Computed values

CuPbP2 (I-42d) was studied in DFT (PBE), where its density ρ equals 6.018 g/cc, its average nearest-neighbor distance ⟨d_NN⟩ equals 2.381 Å, its lattice parameter a equals 5.650 Å, its length of lattice vector c equals 11.50 Å and its mean bond length between the Pb site and its 4 nearest neighbours equals 2.669 Å. Within DFT (r2SCAN), VNbC2 (P4/mmm) is found to have a density ρ of 6.814 g/cc and an average nearest-neighbor distance ⟨d_NN⟩ of 2.165 Å. Within DFT (r2SCAN), AuGaSTe (Fmmm) is found to have a density ρ of 7.839 g/cc, an average nearest-neighbor distance ⟨d_NN⟩ of 2.738 Å, a lattice parameter a of 7.002 Å, a cell length b of 8.761 Å, a length of lattice vector c of 11.78 Å and a mean bond length between the Au site and its 4 nearest neighbours of 2.693 Å. Within DFT (PBE), Ni4MgSi (P-6m2) is found to have a density ρ of 6.781 g/cc, an average nearest-neighbor distance ⟨d_NN⟩ of 2.361 Å, a lattice parameter a of 4.035 Å, a length of lattice vector c of 4.987 Å and a mean bond length between the Mg site and its 11 nearest neighbours of 2.539 Å. Within DFT (PBEsol), SnSi3 (P3m1) is found to have a density ρ of 3.628 g/cc, an average nearest-neighbor distance ⟨d_NN⟩ of 2.415 Å, a lattice parameter a of 4.011 Å, a length of lattice vector c of 6.665 Å and a mean bond length between the Sn site and its 4 nearest neighbours of 2.541 Å. Experimentally, BaHCl (PbClF type, P4/nmm) has a density of 4.08 g/cm³ (298 K). Within DFT (PBEsol), barium hydride chloride (P6_3/mmc) is found to have a density ρ of 4.337 g/cc, an average nearest-neighbor distance ⟨d_NN⟩ of 2.767 Å, a lattice parameter a of 4.397 Å and a mean bond length between the Ba site and its 3 nearest neighbours of 2.539 Å. Within DFT (PBEsol), La2YAlO6 (P3m1) is found to have a density ρ of 6.004 g/cc, an average nearest-neighbor distance ⟨d_NN⟩ of 2.211 Å, a lattice parameter a of 3.718 Å, a length of lattice vector c of 11.31 Å and a mean bond length between the Al site and its 4 nearest neighbours of 2.071 Å. Within DFT (PBE), PtIrNi2Si4 (Pm) is found to have a density ρ of 9.360 g/cc, an average nearest-neighbor distance ⟨d_NN⟩ of 2.357 Å, a lattice parameter a of 5.307 Å, a cell length b of 3.462 Å, a length of lattice vector c of 5.958 Å and a lattice parameter β (conventional cell) of 90.11 deg.